Calculated properties

three-coordinated O vacancy next to the Y dopant in HfO2 (Δμ(O) = −3 eV) | VASP (PBEsol, Makov-Payne) | first-electron trap depth 1.30 eV | relaxation energy for the first trapped electron 1.02 eV | correlation energy U of the defect center 0.713 eV | binding energy E_b 0.765 eV